Simulation summary

optB88-vdW+U run on EuBi3 (P4/mmm, No. 123), in the unit cell of EuSn3 finished: net magnetic moment = 0.00 μB per atom
SCAN run on AgCo (P-6m2, No. 187), in the unit cell of RhCo finished: net magnetic moment = 0.85 μB per atom
PBE run on ilmenite-type MnSnO3 (R-3), -2.25% biaxial strain in the (0001) plane, other dimensions held finished: net magnetic moment = 0.00 μB per atom
WC run on TiZr2S6 (Immm) finished: net magnetic moment = 0.03 μB per atom
PW91 run on Co (Fm-3m, No. 225), +2.4% (001) biaxial strain finished: net magnetic moment = 1.67 μB per atom [observed: unstrained Co (fcc, Fm-3m): saturation moment per atom 1.74 μB (saturation magnetization)]
r2SCAN run on VZrN2Cl (F222, No. 22) finished: net magnetic moment = 0.00 μB per atom
SCAN run on double perovskite Ba2CoMoO6, under 5 GPa pressure finished: net magnetic moment = 0.30 μB per atom
PBE run on MnFeSe2 (P-3m1, No. 164), uniaxially strained by -2.4% along [0001] finished: net magnetic moment = 1.25 μB per atom
r2SCAN run on V3Se4 (C2/m, No. 12) finished: net magnetic moment = 0.29 μB per atom
PBE run on Heusler TiCo2Sn finished: net magnetic moment = 0.50 μB per atom [observed: saturation moment per atom 0.5 μB (L2_1 Heusler)]
AM05 run on Mn5Ge3 (P63/mcm, No. 193) finished: net magnetic moment = 1.66 μB per atom [observed: saturation moment per atom 1.56 μB (hexagonal Mn5Si3 (D8_8) type, earlier measurement)]
PBEsol run on SrFe2PbO6 (P4/mmm, No. 123) finished: net magnetic moment = 0.73 μB per atom
PBEsol run on DyFe2Si2 (I4/mmm, No. 139) finished: net magnetic moment = 1.06 μB per atom
WC run on antiperovskite MnFe3N finished: net magnetic moment = 1.83 μB per atom
PBE run on AsMn2SbO6 (R3m, No. 160), under biaxial strain of +3% in the (0001) plane, other dimensions fixed finished: net magnetic moment = 0.80 μB per atom
PBEsol run on Cu3Au-type Pt3Mn, FM finished: net magnetic moment = 1.05 μB per atom [observed: Pt3Mn (Cu3Au type, Pm-3m): saturation moment per atom 1.03 μB (77 K)]